## Al2Br6Pb (R3, rhombohedral)
optPBE-vdW results
calculated Eg: 2.42 eV

## TiAuZn2, (110) film, about 9 Å thick, with Ag for the outermost Zn
DFT-PBEsol results
DOS within ~0.2 eV of EF: 0.615 states/eV per atom
spin polarization near EF: 16.74 %
maximum local spin moment: 0.573 μ_B

## CuMo2Ru (110) (P4mm, tetragonal), film 6.7 angstroms in thickness
hybrid DFT (HSE06) results
remark: doubtful: it includes the strain energy of another functional's geometry
surface energy: 2.40 J m-2

## CaF4Mg, film, in (001) orientation,, ca. 8 Å thick, in the ordered crystal's own setting, outermost F sites occupied by Br
mBEEF results
ionization potential: 7.61 eV